Relaxed structures from a DFT study of interstitial W at the perfect screw dislocation in Si (Fd-3m)

They can include metastable forms and reference structures, such as a clean host or a free molecule. Learned potentials proposed many of the starting structures, and made any amorphous part.

The defect in the dipole's cell (Si576W, charge +1, net moment 3 μB), relaxed in r2SCAN:
577
Lattice="20.3435 -18.8596 1.9249 19.8426 18.8596 -1.9245 0 0 15.3992" pbc="T T T"
Si 28.894 9.81 -0.949
Si 13.285 8.981 -0.699
Si 26.661 9.066 -0.73
Si 13.278 6.622 -0.632
Si 24.417 13.007 -0.568
Si 17.765 5.877 -0.464
Si 24.441 5.926 -0.537
Si 19.984 6.682 -0.454
Si 19.978 9.039 -0.49
Si 15.509 9.775 -0.549
Si 22.199 9.843 -0.533
Si 15.514 12.131 -0.506
Si 22.194 12.201 -0.475
Si 17.732 12.935 -0.431
Si 17.791 3.523 -0.327
Si 17.714 15.289 -0.288
Si 19.923 16.107 -0.273
Si 13.568 -0.451 0.047
Si 15.732 0.366 -0.034
Si 39.054 0.389 0.038
Si 19.851 18.459 -0.018
Si 5.601 0.443 0.09
Si 32.243 0.237 0.177
Si 24.618 -3.499 0.364
Si 13.502 -2.81 0.359
Si 5.491 2.789 0.365
Si 34.507 3.452 0.426
Si 26.831 -2.668 0.487
Si 11.318 -3.702 0.647
Si 32.284 2.613 0.586
Si 7.721 3.516 0.609
Si 11.307 -6.021 0.723
Si 7.714 5.893 0.699
Si 29.133 -6.632 0.802
Si 30.025 6.656 0.856
Si 30.025 9.019 0.927
W 30.249 -1.077 0.971
Si 9.928 6.668 1.039
Si 9.928 9.036 0.952
Si 9.057 -6.689 1.05
Si 31.338 -5.806 1.142
Si 27.776 3.626 1.203
Si 27.78 5.961 1.156
Si 12.157 9.801 1.166
Si 25.55 9.845 1.24
Si 31.45 -3.396 1.337
Si 12.203 2.682 1.346
Si 14.41 5.851 1.336
Si 25.548 12.211 1.307
Si 6.766 -2.665 1.386
Si 16.634 6.647 1.436
Si 23.326 6.706 1.4
Si 16.63 9.003 1.391
Si 23.321 9.063 1.374
Si 18.851 9.806 1.435
Si 14.397 12.916 1.409
Si 4.549 -3.489 1.511
Si 25.575 2.789 1.509
Si 14.424 3.491 1.485
Si 21.106 5.904 1.478
Si 18.847 12.161 1.487
Si 21.063 12.967 1.475
Si 33.689 -2.76 1.631
Si 10.285 -0.548 1.606
Si 18.914 2.737 1.631
Si 21.127 3.548 1.604
Si 21.037 15.321 1.623
Si 16.777 -0.429 1.949
Si 23.363 -0.38 1.905
Si 2.2 0.418 1.922
Si 12.404 0.357 1.88
Si 18.983 0.387 1.896
Si 25.542 0.438 1.851
Si 33.575 -0.423 1.985
Si 6.679 -0.339 2.036
Si 35.776 0.385 2.009
Si 19.159 -16.118 2.203
Si 21.372 -15.303 2.215
Si 21.271 -3.54 2.197
Si 16.827 -2.783 2.181
Si 23.48 -2.723 2.237
Si 21.351 -12.947 2.34
Si 19.083 -6.702 2.335
Si 21.301 -5.895 2.341
Si 14.616 -3.589 2.289
Si 35.672 2.725 2.303
Si 4.366 3.579 2.29
Si 16.877 -12.228 2.388
Si 23.571 -12.142 2.409
Si 16.871 -9.867 2.43
Si 23.569 -9.783 2.435
Si 19.093 -9.06 2.383
Si 14.63 -5.945 2.422
Si 14.652 -13.038 2.484
Si 25.791 -6.61 2.493
Si 28.035 -3.452 2.518
Si 10.153 -2.773 2.515
Si 12.415 -9.095 2.63
Si 25.79 -8.969 2.566
Si 12.416 -6.745 2.635
Si 31.148 3.459 2.588
Si 28.031 -5.83 2.671
Si 8.814 2.872 2.655
Si 31.15 5.83 2.714
Si 28.955 0.349 2.857
Si 8.712 0.565 2.935
Si 28.897 9.821 2.904
Si 7.936 -5.869 3.042
Si 28.926 2.713 3.006
Si 11.059 5.859 3.032
Si 32.509 -6.692 3.073
Si 26.672 6.694 3.136
Si 13.278 9.014 3.141
Si 26.67 9.057 3.136
Si 7.946 -3.499 3.162
Si 30.192 -2.576 3.239
Si 11.061 3.491 3.177
Si 13.282 6.648 3.214
Si 24.444 5.926 3.318
Si 15.509 9.78 3.301
Si 22.195 9.837 3.315
Si 15.509 12.134 3.345
Si 24.411 12.997 3.271
Si 24.46 3.571 3.436
Si 17.757 5.872 3.384
Si 19.977 6.677 3.392
Si 19.973 9.034 3.358
Si 22.19 12.194 3.374
Si 17.728 12.939 3.422
Si 34.787 -3.596 3.519
Si 3.401 -2.718 3.494
Si 15.562 2.703 3.467
Si 22.247 2.766 3.547
Si 17.779 3.515 3.518
Si 36.98 -2.776 3.598
Si 17.727 15.293 3.581
Si 19.93 16.11 3.592
Si 26.824 -0.374 3.713
Si 3.245 -0.378 3.836
Si 20.101 -0.402 3.843
Si 15.601 0.36 3.824
Si 22.293 0.415 3.81
Si 13.377 -0.457 3.928
Si 36.926 -0.426 3.867
Si 5.409 0.438 3.906
Si 39.119 0.393 3.882
Si 19.86 18.459 3.871
Si 32.529 0.361 4.002
Si 22.499 -16.091 4.113
Si 17.945 -3.57 4.12
Si 20.155 -2.754 4.092
Si 18.044 -15.332 4.163
Si 24.633 -3.498 4.215
Si 13.487 -2.802 4.207
Si 5.476 2.797 4.215
Si 18.016 -12.979 4.291
Si 24.693 -12.925 4.336
Si 20.234 -12.175 4.275
Si 20.223 -9.819 4.309
Si 22.445 -9.017 4.346
Si 15.751 -6.73 4.334
Si 22.434 -6.66 4.288
Si 17.969 -5.925 4.254
Si 26.856 -2.686 4.339
Si 34.531 3.497 4.286
Si 15.755 -9.088 4.371
Si 24.656 -5.854 4.378
Si 30.405 -0.474 4.45
Si 32.308 2.694 4.435
Si 13.536 -12.252 4.452
Si 26.915 -12.14 4.501
Si 13.537 -9.896 4.51
Si 26.915 -9.782 4.507
Si 11.256 -3.527 4.461
Si 7.66 3.689 4.494
Si 11.265 -5.903 4.559
Si 7.672 6.009 4.563
Si 29.144 -9.022 4.745
Si 29.151 -6.658 4.663
Si 30.023 6.639 4.697
Si 9.929 9.036 4.803
Si 30.02 9.005 4.77
Si 9.052 -6.673 4.907
Si 9.923 6.676 4.883
Si 31.398 -5.966 4.977
Si 27.815 5.84 5.001
Si 12.159 9.786 5.04
Si 31.455 -3.634 5.051
Si 27.826 3.45 5.054
Si 25.537 9.862 5.08
Si 6.772 -2.696 5.208
Si 12.211 2.653 5.222
Si 14.405 5.843 5.182
Si 23.319 6.705 5.247
Si 16.627 9.001 5.242
Si 23.317 9.062 5.223
Si 25.535 12.219 5.157
Si 14.429 3.478 5.337
Si 21.099 5.906 5.324
Si 16.63 6.643 5.286
Si 18.85 9.805 5.285
Si 18.846 12.162 5.338
Si 14.39 12.915 5.262
Si 21.066 12.971 5.326
Si 4.552 -3.505 5.352
Si 33.639 -2.783 5.417
Si 25.587 2.77 5.355
Si 21.119 3.551 5.448
Si 8.687 0.534 5.457
Si 18.906 2.738 5.474
Si 21.046 15.327 5.481
Si 25.69 0.425 5.629
Si 6.569 -0.371 5.743
Si 16.776 -0.431 5.749
Si 23.461 -0.378 5.735
Si 18.967 0.386 5.716
Si 33.703 -0.438 5.816
Si 2.215 0.417 5.829
Si 35.863 0.375 5.839
Si 12.296 0.327 5.873
Si 19.177 -16.117 6.05
Si 21.284 -3.532 6.046
Si 16.817 -2.783 6.019
Si 21.387 -15.309 6.062
Si 14.609 -3.595 6.132
Si 23.502 -2.719 6.087
Si 35.689 2.714 6.143
Si 4.364 3.575 6.148
Si 21.36 -12.954 6.188
Si 16.889 -12.208 6.24
Si 19.1 -9.049 6.235
Si 19.09 -6.694 6.188
Si 21.309 -5.887 6.19
Si 14.668 -13.008 6.344
Si 23.578 -12.152 6.259
Si 16.879 -9.852 6.282
Si 23.567 -9.797 6.285
Si 25.785 -6.654 6.341
Si 14.628 -5.95 6.261
Si 25.794 -9.015 6.412
Si 12.406 -6.736 6.435
Si 28.015 -3.511 6.378
Si 8.82 2.758 6.362
Si 12.406 -9.095 6.452
Si 28.013 -5.872 6.527
Si 10.162 -2.882 6.507
Si 31.131 3.478 6.463
Si 31.141 5.848 6.569
Si 28.893 9.81 6.746
Si 10.264 -0.576 6.782
Si 7.92 -5.865 6.898
Si 30.266 -2.904 6.918
Si 30.423 -0.59 6.871
Si 11.041 5.852 6.876
Si 26.662 6.702 6.929
Si 32.512 -6.719 6.964
Si 7.916 -3.499 7.04
Si 28.908 2.755 7.034
Si 11.029 3.483 7
Si 13.281 8.978 6.995
Si 26.662 9.057 6.953
Si 13.276 6.621 7.063
Si 24.415 13.007 7.128
Si 17.762 5.878 7.234
Si 24.444 5.918 7.156
Si 19.982 6.683 7.243
Si 19.975 9.039 7.209
Si 15.503 9.775 7.152
Si 22.198 9.842 7.165
Si 15.502 12.133 7.197
Si 22.192 12.201 7.225
Si 34.729 -3.594 7.342
Si 3.418 -2.72 7.344
Si 15.576 2.713 7.324
Si 24.455 3.562 7.275
Si 17.721 12.935 7.274
Si 36.937 -2.78 7.442
Si 22.239 2.765 7.385
Si 17.788 3.524 7.37
Si 17.693 15.29 7.427
Si 19.907 16.105 7.439
Si 22.284 0.412 7.611
Si 3.372 -0.378 7.708
Si 13.566 -0.45 7.743
Si 20.076 -0.403 7.67
Si 26.644 -0.383 7.675
Si 36.905 -0.434 7.741
Si 32.447 0.323 7.706
Si 15.729 0.37 7.662
Si 39.086 0.389 7.747
Si 19.837 18.454 7.708
Si 5.597 0.44 7.796
Si 20.144 -2.753 7.931
Si 22.496 -16.089 7.976
Si 18.055 -15.331 8.008
Si 17.934 -3.564 7.963
Si 28.741 0.555 7.974
Si 18.021 -12.979 8.138
Si 20.238 -12.177 8.121
Si 22.432 -6.666 8.137
Si 17.961 -5.92 8.101
Si 24.633 -3.511 8.068
Si 13.5 -2.81 8.057
Si 5.486 2.785 8.067
Si 34.535 3.478 8.12
Si 24.692 -12.93 8.197
Si 20.224 -9.822 8.157
Si 15.752 -9.081 8.221
Si 22.444 -9.021 8.193
Si 15.743 -6.724 8.184
Si 24.653 -5.867 8.223
Si 26.853 -2.702 8.197
Si 13.529 -12.228 8.305
Si 11.317 -3.702 8.345
Si 32.316 2.659 8.25
Si 7.718 3.508 8.31
Si 26.907 -12.131 8.401
Si 13.525 -9.865 8.358
Si 26.907 -9.782 8.387
Si 11.306 -6.022 8.421
Si 7.71 5.882 8.4
Si 29.144 -6.682 8.518
Si 29.142 -9.042 8.604
Si 30.018 6.671 8.553
Si 30.024 9.03 8.626
Si 9.056 -6.69 8.747
Si 9.925 6.65 8.743
Si 9.923 9.011 8.659
Si 31.375 -5.956 8.857
Si 31.39 -3.609 8.917
Si 27.748 3.688 8.904
Si 27.764 6.007 8.853
Si 12.159 9.751 8.888
Si 25.55 9.845 8.926
Si 12.203 2.683 9.045
Si 14.406 5.857 9.039
Si 25.549 12.21 9
Si 6.766 -2.665 9.088
Si 16.632 6.648 9.136
Si 23.325 6.705 9.091
Si 16.626 9.004 9.092
Si 23.322 9.062 9.069
Si 18.848 9.806 9.135
Si 14.375 12.908 9.116
Si 4.549 -3.49 9.214
Si 25.566 2.792 9.209
Si 14.422 3.495 9.186
Si 21.105 5.904 9.173
Si 18.841 12.161 9.189
Si 21.059 12.966 9.176
Si 33.591 -2.812 9.265
Si 10.286 -0.548 9.305
Si 18.912 2.738 9.326
Si 21.124 3.548 9.298
Si 21.029 15.32 9.328
Si 25.488 0.431 9.515
Si 33.538 -0.469 9.615
Si 16.773 -0.428 9.644
Si 23.321 -0.381 9.596
Si 2.189 0.413 9.638
Si 12.405 0.358 9.579
Si 18.979 0.387 9.588
Si 6.679 -0.34 9.739
Si 35.742 0.358 9.673
Si 19.168 -16.119 9.904
Si 21.377 -15.305 9.917
Si 21.259 -3.543 9.888
Si 16.826 -2.781 9.877
Si 23.464 -2.724 9.918
Si 21.351 -12.951 10.041
Si 19.081 -6.701 10.033
Si 21.297 -5.896 10.035
Si 14.616 -3.587 9.987
Si 35.666 2.705 9.993
Si 4.361 3.571 9.994
Si 16.887 -12.217 10.086
Si 23.568 -12.15 10.11
Si 16.875 -9.86 10.129
Si 23.561 -9.794 10.135
Si 19.096 -9.057 10.081
Si 14.63 -5.942 10.121
Si 14.665 -13.02 10.181
Si 25.778 -6.638 10.193
Si 28.015 -3.513 10.234
Si 10.156 -2.773 10.214
Si 12.415 -9.089 10.329
Si 25.78 -8.991 10.267
Si 12.416 -6.74 10.334
Si 31.161 3.492 10.273
Si 28.013 -5.877 10.374
Si 28.747 0.588 10.419
Si 8.814 2.87 10.357
Si 31.156 5.855 10.406
Si 8.713 0.563 10.637
Si 28.897 9.826 10.606
Si 7.938 -5.87 10.74
Si 28.908 2.884 10.746
Si 11.059 5.854 10.738
Si 32.51 -6.764 10.801
Si 30.252 -2.858 10.81
Si 26.655 6.734 10.83
Si 26.662 9.084 10.835
Si 7.95 -3.5 10.862
Si 11.062 3.487 10.881
Si 13.282 6.642 10.929
Si 13.277 9.006 10.867
Si 24.438 5.936 11.015
Si 15.506 9.781 11.005
Si 22.197 9.834 11.012
Si 15.502 12.136 11.047
Si 24.415 12.992 10.969
Si 24.447 3.582 11.128
Si 17.758 5.87 11.083
Si 19.979 6.675 11.091
Si 19.975 9.032 11.056
Si 22.192 12.192 11.07
Si 17.721 12.941 11.124
Si 34.689 -3.598 11.201
Si 3.397 -2.72 11.197
Si 15.562 2.704 11.167
Si 22.237 2.771 11.244
Si 17.78 3.514 11.217
Si 36.904 -2.786 11.297
Si 17.692 15.296 11.272
Si 19.905 16.109 11.287
Si 26.749 -0.336 11.396
Si 30.411 -0.604 11.495
Si 3.246 -0.38 11.543
Si 20.085 -0.401 11.541
Si 15.605 0.361 11.524
Si 22.268 0.421 11.503
Si 13.38 -0.456 11.628
Si 36.83 -0.438 11.584
Si 5.41 0.437 11.611
Si 32.515 0.358 11.638
Si 39.051 0.377 11.596
Si 19.836 18.458 11.567
Si 22.493 -16.096 11.819
Si 17.943 -3.568 11.817
Si 20.152 -2.753 11.787
Si 18.039 -15.344 11.861
Si 24.594 -3.497 11.897
Si 13.49 -2.801 11.907
Si 5.475 2.796 11.918
Si 18.01 -12.988 11.99
Si 24.685 -12.935 12.038
Si 20.229 -12.182 11.975
Si 20.217 -9.825 12.009
Si 22.438 -9.022 12.045
Si 15.753 -6.725 12.033
Si 22.422 -6.664 11.985
Si 17.97 -5.923 11.953
Si 26.802 -2.673 11.989
Si 34.528 3.486 11.975
Si 13.544 -12.238 12.149
Si 15.759 -9.082 12.07
Si 24.64 -5.858 12.067
Si 32.304 2.688 12.107
Si 26.909 -12.154 12.203
Si 13.541 -9.885 12.209
Si 26.904 -9.801 12.209
Si 11.259 -3.525 12.161
Si 7.66 3.688 12.197
Si 11.267 -5.9 12.259
Si 7.671 6.008 12.266
Si 29.13 -6.695 12.367
Si 30.028 6.649 12.399
Si 29.133 -9.05 12.451
Si 9.929 9.035 12.509
Si 30.025 9.013 12.472
Si 9.054 -6.669 12.608
Si 9.923 6.675 12.589
Si 31.381 -6.024 12.698
Si 27.786 3.562 12.749
Si 27.795 5.919 12.705
Si 31.385 -3.705 12.757
Si 12.152 9.8 12.765
Si 25.536 9.867 12.789
Si 6.776 -2.697 12.906
Si 12.214 2.652 12.924
Si 14.41 5.838 12.89
Si 23.318 6.707 12.949
Si 16.632 9 12.94
Si 23.317 9.064 12.924
Si 25.535 12.221 12.86
Si 4.556 -3.509 13.048
Si 14.433 3.474 13.041
Si 21.099 5.907 13.026
Si 16.634 6.641 12.987
Si 18.854 9.804 12.983
Si 18.85 12.161 13.033
Si 14.387 12.918 12.971
Si 21.07 12.97 13.021
Si 33.554 -2.811 13.14
Si 25.57 2.799 13.052
Si 8.692 0.534 13.157
Si 18.906 2.738 13.176
Si 21.117 3.552 13.151
Si 21.046 15.326 13.167
Si 25.637 0.455 13.317
Si 6.575 -0.373 13.442
Si 23.426 -0.368 13.43
Si 18.968 0.387 13.423
Si 16.778 -0.431 13.453
Si 2.2 0.416 13.527
Si 33.49 -0.477 13.575
Si 12.3 0.326 13.575
Si 35.706 0.339 13.567
Si 21.275 -3.53 13.745
Si 16.822 -2.782 13.72
Si 19.156 -16.13 13.755
Si 21.371 -15.321 13.766
Si 14.613 -3.592 13.834
Si 23.486 -2.711 13.779
Si 29.743 -0.797 13.753
Si 35.651 2.69 13.848
Si 4.362 3.578 13.848
Si 21.348 -12.966 13.89
Si 16.886 -12.213 13.938
Si 19.098 -9.051 13.935
Si 19.088 -6.695 13.888
Si 21.306 -5.886 13.89
Si 14.664 -13.015 14.038
Si 23.567 -12.163 13.96
Si 16.877 -9.856 13.982
Si 23.552 -9.81 13.985
Si 25.746 -6.676 14.031
Si 14.631 -5.947 13.962
Si 27.873 -3.54 14.025
Si 25.777 -9.031 14.11
Si 12.409 -6.731 14.136
Si 8.823 2.759 14.063
Si 12.41 -9.088 14.152
Si 27.962 -5.894 14.205
Si 10.164 -2.882 14.207
Si 31.171 3.473 14.156
Si 31.153 5.847 14.268
Si 30.092 -2.935 14.537
Si 10.267 -0.576 14.484
Si 7.921 -5.865 14.6
Si 28.928 2.836 14.648
Si 11.044 5.853 14.578
Si 32.5 -6.694 14.691
Si 7.918 -3.499 14.74
Si 11.031 3.484 14.701
Si 26.659 6.715 14.656
Si 34.707 -3.591 15.047
Si 3.42 -2.721 15.035
Si 15.58 2.708 15.027
Si 24.451 3.571 14.983
Si 36.92 -2.776 15.147
Si 22.238 2.767 15.09
Si 22.291 0.415 15.327
Si 28.744 0.582 15.262
Si 3.377 -0.377 15.396
Si 20.082 -0.401 15.38
Si 36.858 -0.427 15.436
Si 26.623 -0.347 15.353
Si 20.15 -2.752 15.638
Si 22.493 -16.089 15.676
Si 18.026 -15.351 15.71
Si 17.939 -3.562 15.667
Si 18.006 -12.994 15.839
Si 20.226 -12.185 15.821
Si 22.429 -6.664 15.839
Si 17.963 -5.919 15.803
Si 24.694 -12.924 15.897
Si 20.218 -9.828 15.858
Si 15.754 -9.08 15.921
Si 22.439 -9.021 15.895
Si 15.745 -6.723 15.885
Si 24.651 -5.858 15.922
Si 13.536 -12.228 16.003
Si 26.91 -12.118 16.1
Si 13.528 -9.864 16.057
Si 26.912 -9.764 16.085
Si 29.15 -9.007 16.299
